First-principles data

PW6B95-D3(BJ)//ωB97X-D3(BJ) predicts that gas-phase abstraction from MoO2Br2 by GeH3 to form MoO2Br and GeH3Br (remark: the same calculation in ωB97M-V missed its lab check on transition metals' reaction enthalpies) has a ΔrH(298 K) of -1.5 kJ mol⁻¹.